K8I3Br4Cl (space group R-3m) was studied in r²SCAN+rVV10, where its mean electron mass equals 0.38 m_e. LaScS3 (space group Pnma) was studied in DFT-r2SCAN, where its elastic constant (C44) equals 52.1 GPa, its elastic constant (C55) equals 39.3 GPa and its elastic constant (C66) equals 58.3 GPa.